| Crystal | Case | Method | Remark | Result |
|---|---|---|---|---|
| CH2CH(ads) → CH2(ads) + CH(ads) on Rh(211) | - | r2SCAN+rVV10//rev-vdW-DF2 | the same calculation in rev-vdW-DF2 missed its lab check; the slab's lower magnetic state isn't used | activation energy from the adsorbed reactant 1.00 eV |
| surface reaction CH3N(CH3)CH2CHN(CH3)CH3* → CH3N(CH3)CHCHN(CH3)CH3* + H* on the Ni-terminated δ-Ni2Si(100) surface (axes b < a < c) | - | r2SCAN+rVV10//rev-vdW-DF2 | the same calculation in rev-vdW-DF2 missed its lab check | activation energy from the adsorbed reactant 1.02 eV |
| elementary step RuI3* + * → RuI2* + I* on Ru(0001) | - | RPBE//rev-vdW-DF2 | - | activation energy from the adsorbed reactant 0.09 eV |
| reaction Pt(acac)* → Pt* + acac* on Si-terminated PtSi(011) (axes b < a < c) | acac: acetylacetonate | RPBE//rev-vdW-DF2 | - | activation energy from the adsorbed reactant 0.52 eV |
| surface reaction C2H5_ads → CH3_ads + CH2_ads on Mo3Si(110), Si termination | - | RPBE//rev-vdW-DF2 | - | activation energy from the adsorbed reactant 2.18 eV |
| the reaction Si(CH3)3* → Si(CH3)2* + CH3* on Cu(111) | - | r2SCAN+rVV10//rev-vdW-DF2 | the same calculation in rev-vdW-DF2 missed its lab check; only an estimate, as no saddle converged | activation energy from the adsorbed reactant 1.07 eV |
| reaction MoCp(CO)2(NO)* → MoCp(CO)2* + NO* on Mo(111) | - | r2SCAN+rVV10//rev-vdW-DF2 | the same calculation in rev-vdW-DF2 missed its lab check; it probably has a faster way to split | activation energy from the adsorbed reactant 0.16 eV; apparent activation energy relative to the gas-phase reactant -6.07 eV |
| the reaction IrF* → Ir* + F* on Si-terminated IrSi(011) (axes b < a < c) | - | rev-vdW-DF2 | this method missed its lab check; the saddle has no imaginary mode on a rigid slab; an earlier saddle may be higher | activation energy from the adsorbed reactant 0.52 eV |
| reaction Al(acac)Cl2* → Al(acac)Cl* + Cl* on Al-terminated θ-CuAl2(001) | acac: acetylacetonate | RPBE//rev-vdW-DF2 | an adsorbate has partly split | activation energy from the adsorbed reactant 0.22 eV |
| bond scission in C2H5* to give CH3* and CH2* on ZrSi2(021) with Si termination (axis convention c < a < b) | - | RPBE//rev-vdW-DF2 | - | activation energy from the adsorbed reactant 2.32 eV |
| dissociation of Al(CH3CH(CH2)CH3)(Me-amd)* into Al(Me-amd)* and CH3CH(CH2)CH3* on Al/Co-terminated CoAl(110) | Me-amd: N,N'-dimethylacetamidinate | RPBE//rev-vdW-DF2 | - | activation energy from the adsorbed reactant 0.21 eV |
| the reaction SiF4* → SiF3* + F* on Si-terminated MnP-type RhSi(011) (axes b < a < c) | - | r2SCAN+rVV10//rev-vdW-DF2 | the same calculation in rev-vdW-DF2 missed its lab check | activation energy from the adsorbed reactant 0.68 eV; apparent activation energy relative to the gas-phase reactant 0.38 eV |
| dissociation of adsorbed PO into adsorbed O and P on Al/Ni-terminated NiAl(110) | - | r2SCAN+rVV10//rev-vdW-DF2 | the same calculation in rev-vdW-DF2 missed its lab check | activation energy from the adsorbed reactant 0.19 eV |
| the reaction CH3CH* → CH2CH* + H* on Sc/Si-terminated ScSi(010) (axes c < a < b) | - | r2SCAN+rVV10//rev-vdW-DF2 | the same calculation in rev-vdW-DF2 missed its lab check | activation energy from the adsorbed reactant 0.50 eV |
| the reaction cyclo[CH2CHCHCHCHCH]* → C6H6* + H* on Al-terminated γ-TiAl(110) | - | optB88-vdW//rev-vdW-DF2 | the same calculation in rev-vdW-DF2 missed its lab check | activation energy from the adsorbed reactant 0.76 eV |
| transformation of surface-bound Mo(NH3)Cl2 into surface-bound Mo(HCl)(NH2)Cl on the Mo/N-terminated (001) facet of β-phase Mo2N | - | rev-vdW-DF2 | this method missed its lab check | activation energy from the adsorbed reactant 1.64 eV |
| reaction Ni(EtCp)2* → Ni(cyclo[C(CHCH3)CHCHCHCH])(EtCp)* + H* on Si-terminated NiSi2(111) | - | optB88-vdW//rev-vdW-DF2 | the same calculation in rev-vdW-DF2 missed its lab check | activation energy from the adsorbed reactant 0.62 eV; apparent activation energy relative to the gas-phase reactant -1.03 eV |
| the reaction CH2N* → HCN* + H* on Al-terminated Al3Ta(110) | - | optB88-vdW//rev-vdW-DF2 | the same calculation in rev-vdW-DF2 missed its lab check | activation energy from the adsorbed reactant 1.58 eV |
| Al(CH3CH(CH2)CH3)2F(ad) → Al(CH3CH(CH2)CH3)2(ad) + F(ad) on Al3Ti(110) (Al-terminated) | - | optB88-vdW//rev-vdW-DF2 | the same calculation in rev-vdW-DF2 missed its lab check; only an estimate, as no saddle converged | activation energy from the adsorbed reactant 0.53 eV; apparent activation energy relative to the gas-phase reactant -1.10 eV |
| the reaction CH4* → CH3* + H* on Co(0001) | - | optB88-vdW//rev-vdW-DF2 | the same calculation in rev-vdW-DF2 missed its lab check | activation energy from the adsorbed reactant 0.98 eV; apparent activation energy relative to the gas-phase reactant 0.81 eV |
| the reaction CH3CHCH2* → CH2CHCH2* + H* on Co/Si-terminated CoSi(100) | - | r2SCAN+rVV10//rev-vdW-DF2 | the same calculation in rev-vdW-DF2 missed its lab check; the slab's lower magnetic state isn't used | activation energy from the adsorbed reactant 0.54 eV; apparent activation energy relative to the gas-phase reactant -0.93 eV |
| cyclo[CH(O)CHCH2CH2CHCH]* → cyclo[CH(O)CHCH2CHCHCH]* + H* on Ir(111) | - | optB88-vdW//rev-vdW-DF2 | the same calculation in rev-vdW-DF2 missed its lab check | activation energy from the adsorbed reactant 0.34 eV |
| the reaction SiF3* → SiF2* + F* on Ni/Si-terminated NiSi(111) | - | RPBE//rev-vdW-DF2 | - | activation energy from the adsorbed reactant 0.85 eV |
| CNC(CH3)(O)NC(ads) → CH3C(O)NC(ads) + CN(ads) on Ni(111) | - | rev-vdW-DF2 | this method missed its lab check | activation energy from the adsorbed reactant 0.03 eV |